[CuBr₂(H₂O)₃](aq) (square pyramidal, doublet) was studied in B3LYP-D4/C-PCM with no outer waters, where its O–H distance for the bond involving the most positive hydrogen atom equals 0.973 angstrom, its zero-point energy equals 196.2 kJ mol⁻¹ and its coordination number of Cu equals 5.
Within B3LYP-D4/C-PCM with no outer waters, aqueous [Hf(C2H3O2)2(OH)3(H2O)]⁻ (pentagonal bipyramidal, singlet, ligand bound by 3 carboxyl O; ligand, in any protonation state: acetate) is found to have an O–H distance for the bond involving the most positive hydrogen atom of 0.970 angstrom, a zero-point energy of 426.2 kJ mol⁻¹ and a coordination number of Hf of 7.
Within B3LYP-D4/C-PCM with no outer waters, Cu(C₈H₄O₄)(H₂O)₂⁻ (aq) (T-shaped, singlet, ligand bound by 1 carboxyl O; ligand, in any protonation state: phthalate) is found to have an O–H distance for the bond involving the most positive hydrogen atom of 0.971 angstrom, a zero-point energy of 406.3 kJ mol⁻¹ and a coordination number of Cu of 3.
Within B3LYP-D4/C-PCM with no outer waters, aqueous [Zn(C10H12N2O8)(OH)]³⁻ (distorted octahedral, singlet, ligand bound by 2 amine N and 3 carboxyl O; ligand, in any protonation state: ethylenediaminetetraacetate) is found to have an O–H distance for the bond involving the most positive hydrogen atom of 0.967 angstrom, a zero-point energy of 651.1 kJ mol⁻¹ and a coordination number of Zn of 6.
Co(C₂O₄)₂(H₂O)₂⁻ (aq) (octahedral, singlet, ligand bound by 4 carboxyl O; ligand, in any protonation state: oxalate) was studied in B3LYP-D4/C-PCM with no outer waters, where its O–H distance for the bond involving the most positive hydrogen atom equals 0.974 angstrom, its zero-point energy equals 279.2 kJ mol⁻¹ and its coordination number of Co equals 6.
Within B3LYP-D4/C-PCM with no outer waters, [RuO₂(C₆H₆O₇)(H₂O)](aq) (trigonal bipyramidal, triplet, ligand bound by 1 alcohol O and 1 carboxyl O, protonated at carboxyl O ×2; ligand, in any protonation state: citrate) is found to have an O–H distance for the bond involving the most positive hydrogen atom of 0.975 angstrom, a zero-point energy of 426.3 kJ mol⁻¹ and a coordination number of Ru of 5.
Within B3LYP-D4/C-PCM with no outer waters, [Ce(C₂H₃O₂)₃(H₂O)₄](aq) (distorted tricapped trigonal prismatic, doublet, ligand bound by 5 carboxyl O; ligand, in any protonation state: acetate) is found to have an O–H distance for the bond involving the most positive hydrogen atom of 0.970 angstrom, a zero-point energy of 643.5 kJ mol⁻¹ and a coordination number of Ce of 9.
aqueous [Ni(C10H12N2O8)(OH)]³⁻ (octahedral, triplet, ligand bound by 2 amine N and 3 carboxyl O; ligand, in any protonation state: ethylenediaminetetraacetate) was studied in B3LYP-D4/C-PCM with no outer waters, where its O–H distance for the bond involving the most positive hydrogen atom equals 0.967 angstrom, its zero-point energy equals 653.3 kJ mol⁻¹ and its coordination number of Ni equals 6.
Within B3LYP-D4/C-PCM with no outer waters, the monocation [Mn(C₃H₃O₄)(H₂O)₄]⁺ in water solution (octahedral, sextet, ligand bound by 2 carboxyl O, protonated at carboxyl O; ligand, in any protonation state: malonate) is found to have an O–H distance for the bond involving the most positive hydrogen atom of 0.978 angstrom, a zero-point energy of 423.7 kJ mol⁻¹ and a coordination number of Mn of 6.
aqueous [Au(C3H3O4)(H2O)] (linear, singlet, ligand bound by 1 carboxyl O, protonated at carboxyl O; ligand, in any protonation state: malonate) was studied in B3LYP-D4/C-PCM with no outer waters, where its O–H distance for the bond involving the most positive hydrogen atom equals 0.975 angstrom, its zero-point energy equals 238.2 kJ mol⁻¹ and its coordination number of Au equals 2.
Within B3LYP-D4/C-PCM with no outer waters, [Ba(H₂O)₉]2+ (solvent: water) (tricapped trigonal prismatic, singlet) is found to have an O–H distance for the bond involving the most positive hydrogen atom of 0.969 angstrom, a zero-point energy of 541.3 kJ mol⁻¹, a ν_sym(Ba–ligand) in the harmonic approximation of 205 cm⁻¹ and a coordination number of Ba of 9.
Within B3LYP-D4/C-PCM with no outer waters, [Sn(C₅H₇O₂)(OH)(H₂O)](aq) (distorted seesaw, singlet, ligand bound by 2 carbonyl O; ligand, in any protonation state: acetylacetonate) is found to have an O–H distance for the bond involving the most positive hydrogen atom of 0.970 angstrom, a zero-point energy of 384.3 kJ mol⁻¹ and a coordination number of Sn of 4.
the monocation [Zn(C₆H₁₂NO₄)(H₂O)₂]⁺ in water solution (distorted octahedral, singlet, ligand bound by 2 alcohol OH, 1 amine N and 1 carboxyl O, protonated at coordinated alcohol O ×2; ligand, in any protonation state: bicinate) was studied in B3LYP-D4/C-PCM with no outer waters, where its O–H distance for the bond involving the most positive hydrogen atom equals 0.971 angstrom, its zero-point energy equals 636.1 kJ mol⁻¹ and its coordination number of Zn equals 6.
[In(C₃H₄N₂)₂(OH)(H₂O)₃]2+ (solvent: water) (octahedral, singlet, ligand bound by 2 ring N, protonated at ring N ×2; ligand, in any protonation state: pyrazole) was studied in B3LYP-D4/C-PCM with no outer waters, where its O–H distance for the bond involving the most positive hydrogen atom equals 0.973 angstrom, its zero-point energy equals 610.7 kJ mol⁻¹ and its coordination number of In equals 6.
Within B3LYP-D4/C-PCM with no outer waters, the monocation [Mg(HSO₄)(H₂O)₅]⁺ in water solution (octahedral, singlet, ligand bound by 1 sulfuryl O, protonated at sulfuryl O; ligand, in any protonation state: sulfate) is found to have an O–H distance for the bond involving the most positive hydrogen atom of 0.972 angstrom, a zero-point energy of 399.7 kJ mol⁻¹ and a coordination number of Mg of 6.
aqueous [FeCl2(OH)(H2O)2]⁻ (trigonal bipyramidal, quintet) was studied in B3LYP-D4/C-PCM with no outer waters, where its O–H distance for the bond involving the most positive hydrogen atom equals 0.971 angstrom, its zero-point energy equals 160.4 kJ mol⁻¹ and its coordination number of Fe equals 5.